According to vdW-DF2, Ge3PbC4 (Pm, No. 6) has a density of states N(E) averaged over approximately EF ± 0.2 eV of 0.269 states/eV per atom.